DFT results

Crystal, System, Functional, Remark, Result
(101) surface of α-cristobalite SiO2 with 4.9 Q³ silanols per nm², "reaction O-Zr(NEtMe)2(OH)* + H2O → O-Zr(NEtMe)(OH)2* + HNEtMe (co-reactant's ligand exchange; following O-H* + Zr(NEtMe)4 → O-Zr(NEtMe)3* + HNEtMe and then O-Zr(NEtMe)3* + H2O → O-Zr(NEtMe)2(OH)* + HNEtMe; the grafted Zr is bonded to one O and one OH of the surface), slab area 1.63 nm² per cell", rev-vdW-DF2//r2SCAN+rVV10, r2SCAN+rVV10 missed its lab check on barriers, "transition-state energy above the adsorbed reactants 0.34 eV; ETS relative to the separated reactants -0.47 eV; reverse barrier from the adsorbed products 0.99 eV; largest energy rise from any state to any later state along the reaction coordinate, including product desorption 0.86 eV"
"Ge(100)-(2×1), with one F on each dimer atom", "etch step (*Ge)2GeF2 + HCl(g) → (*Ge)GeClF2 + *GeH (HCl breaking the Ge-Ge back bond; once the site has reacted with 1 F2), 1.28 nm² cell", r2SCAN+rVV10, this method missed its lab check on barriers, intrinsic activation barrier (referenced to the adsorbed reactants) 1.59 eV; barrier height relative to the separated reactants 1.23 eV; backward barrier 1.44 eV; overall forward barrier (maximum energy rise between any two states in reaction order) 1.59 eV